Calculated properties

compound	space group	theory	result
Br8Fe2Tc	C2/m	r²SCAN+U+rVV10	effective mass m_n* for electrons 6° away from the c axis 6.8 m_0; effective mass of electrons along the crystallographic b axis 13 m_0
NiH2I2	C2/m	r²SCAN+U+rVV10	electron m* (∥ a) 1.5 m_0; effective mass of electrons along the crystallographic b axis 4.1 m_0